DFT results

Compound	Space group	Case	Functional	Remark	Result
C at the Σ3 symmetric tilt GB (coherent twin, plane (112), axis [1-10]) in bcc W	-	solute concentration per unit boundary area: 1.36 nm⁻²	DFT-r2SCAN	this method missed its lab check	most negative segregation energy among the sites, from the most stable site in bulk W (negative = attractive) -1.70 eV
AlP	F-43m, no. 216	stretched along [111], otherwise unconstrained	DFT-r2SCAN	-	transverse strain perpendicular to the loading direction and to [1-10] at 1% tensile strain -0.2 %; transverse strain perpendicular to the loading direction and to [1-10] at 2.5% tensile strain -0.5 %; transverse strain perpendicular to the loading direction and to [1-10] at 5% tensile strain -0.9 %; transverse strain perpendicular to the loading direction and to [1-10] at 7.5% tensile strain -1.3 %; transverse strain perpendicular to the loading direction and to [1-10] at 10% tensile strain -1.5 %; transverse strain perpendicular to the loading direction and to [1-10] at 12.5% tensile strain -1.7 %
α-Al2O3	-	complex formed by Ge at the Al position and a vacant O site, net magnetization 1 μB (q = 0), 0 μB (q = -1)	DD-r²SCAN + one-dimensional multiphonon theory with HSE06 coupling	depends on where the coupling is taken; such values missed their lab check badly, and real capture can be far faster	electron trapping cross-section at 300 K, direct multiphonon mechanism, trap charge 0 before capture 2.1e-18 cm²
TiTaN2	I4_1/amd, no. 141	Si at the Ti position, alloy with an ordered atomic arrangement	DFT-r2SCAN	-	QTAIM atomic charge q(Si) 3.06 e; local magnetic moment on Si 0 Bohr magnetons; defect relaxation volume -1.6 Å3; nearest Si–N separation 1.89 Å
the reaction SiCl4* → SiCl3* + Cl* on Si-terminated NbSi2(10-12) precovered with 3.9 CH3O per nm²	-	1.53 nm² cell	harmonic transition-state theory on RPBE//rev-vdW-DF2	may be too fast, as any rise to the separated fragments isn't counted; the reactant is unbound in this method, so this means little	log10 of the forward rate constant in s⁻¹ at 200 °C -0.1; log10 of the forward rate constant in s⁻¹ at 300 °C 2.1; log10 of the forward rate constant in s⁻¹ at 400 °C 3.6
single molybdenum adatom on copper (110) subjected to 3% in-plane biaxial compression	-	-	RPBE	not checked against measurements; the adatom is metastable, as it's lower once it enters or rearranges the surface; the adatom is partly embedded, or the surface buckles under it	exchange diffusion barrier with a surface atom 0.039 eV
F-43m CdTe containing 2.3×10²⁰ cm⁻³ of Al_Cd defects (1.56% of Cd sites)	-	without spin-orbit coupling, r2SCAN+rVV10 cell size and shape kept as before doping, periodically spaced neutral dopants	TASK on r²SCAN geometries	not checked against measurements	Fermi level position above the CBM 0.654 eV
fluorinated bixbyite Y2O3(111) with 3.1 F/nm²	-	reaction Y* + 3 F* + PMe3(g) → Y vacancy + YF3(PMe3)(g) at a top Y atom (originally bonded to 3 O and 3 F), in-plane supercell area: 1.94 nm2	rev-vdW-DF2//r²SCAN+rVV10	not checked against measurements	overall reaction energy per removed atom 6.69 eV
amorphous SiOCN with 11% H (modelled as Si40O40N18C10H14)	-	reaction Si-N + H2S → Si-SH + H-N of one molecule with one Si-N bond, at one 1.74 Å bond picked as typical, with the attacked Si bonded to 2 O and 2 N, and the leaving N to 3 Si at angles of 107° and 124° to the bond	transition-state theory on r²SCAN+rVV10	not checked against measurements; the glass is a bond-switching model; rough, as the saddle's unstable mode wasn't resolved; no tunnelling or back reaction	log10 of the pre-exponential factor in s⁻¹ at 25 °C, including the zero-point contribution 10.4; intrinsic rate constant at 400 °C with the molecule in place at the bond (log10 of the value in s⁻¹) -9.9; decadic logarithm of the rate in s⁻¹, normalised per bond, with the dissolved molecules in equilibrium with 1 bar of gas at 400 °C -12.5; log10 of the pre-exponential factor in s⁻¹ at 400 °C, including the zero-point contribution 10.6; intrinsic rate constant at 900 °C with the molecule in place at the bond (log10 of the value in s⁻¹) -1.2; decadic logarithm of the rate in s⁻¹, normalised per bond, with the dissolved molecules in equilibrium with 1 bar of gas at 900 °C -5.2
zinc-blende BP	-	H at the P position, defect charge -1, spin moment 1 μB, off-site H configuration, scattering by free carriers excluded	PBEsol (partly with r²SCAN force constants) + T-matrix and Boltzmann transport	the same calculation in r2SCAN missed its lab check on dopants that give free carriers; leaves out scattering by the defect's spin or reorientation; from a small supercell, whose images affect the defect strongly	κL at 300 K with 1 × 10¹⁷ defects/cm³ 490 W m-1 K-1; kL (300 K, defect conc. 1e18 cm⁻³) 450 W m-1 K-1; lattice thermal conductivity at 300 K for a defect concentration of 1 × 10¹⁹ cm⁻³ 301 W m-1 K-1; κ_latt(300 K) at a defect concentration of 1×10²⁰ cm⁻³ 121 W m-1 K-1
HfSiO4	I41/amd	La on Hf's site, net spin 2 μB at charge +1 and 1 μB at charge 0	DFT-r2SCAN	less sure for a partly filled level; one charge would lose its carrier to a band; depends on the cell's size	ΔQ in the one-dimensional configuration coordinate diagram (+1/0) 0.44 amu^½ Å; max. atomic displacement, +1/0 0.01 Å
rutile SnO2	-	complex formed by Zn at the Sn position and Zn at the Sn position, charge -3, spin 1/2, about Cs symmetry, nucleus: Sn with 6 O at 2.00 to 2.08 Å, 4.66 Å from the atom with the most spin	r²SCAN on HSE06 geometries	the isotropic part lacks core polarization	Fermi contact term of the ¹¹⁹Sn hyperfine interaction 37.1 MHz; anisotropic part (A∥ − a)/2 of the ¹¹⁹Sn hyperfine interaction 0.48 MHz
amorphous In-Zn-O with In:Zn = 1:1	-	In atom (bonded to 6 O; 2.59 Å from the defect) at an O vacancy holding two H (charge +2; as one H on metal and a hydroxyl; the missing O was bonded to 2 In and 2 Zn; nearest metals Zn at 1.9 Å, In at 2.1 Å, Zn at 2.6 Å, In at 3.0 Å and In at 3.6 Å)	LAK on r²SCAN geometries	such values missed their lab check, which had only other elements; a learned potential made the glass	C_Q(¹¹⁵In) -216 MHz
m-ZrO2	-	complex formed by Sr at the Zr position and Ta at the Zr position, charge 0, spin 1/2, about C1 symmetry, nucleus: O with 1 O at 2.09 Å and 4 Zr at 2.22 to 2.47 Å, 2.09 Å from the atom with the most spin	DD-PBE0 on HSE06 geometries	this charge is never the stable one	a_iso(¹⁷O) -75.0 MHz; anisotropic part b of the ¹⁷O hyperfine interaction (A∥ = a_iso + 2b) -69.8 MHz; ¹⁷O quadrupole coupling constant -6.51 MHz; Voronoi spin population of the atom 0.430 electrons
nitrogen dangling bond with three Ga neighbours plus an added F atom, near the interface of Si3N4 grown on the polar faces of GaN	-	at a depth of 1.0 Å in GaN, measured from interface 2 between its N face (000-1) and Si3N4	DFT-HSE06	one site in one model; the passivant doesn't stay bonded at the defect; the defect moves or rebonds away from this site; its depth differs with its charge; this method missed its lab check	isotropic 14N hyperfine splitting constant of the atom bearing the most spin density, in the -1 charge state 41.1 MHz
GaSb	-	Pd at the Ga position	DFT-HSE06	an unsure finite-size correction; spin-orbit coupling matters here, and is left out; may be too deep; less sure for a partly filled d or f shell	transition level ε(-/0) measured from the VBM 0.27 eV; transition level ε(-/0) measured down from the CBM 0.60 eV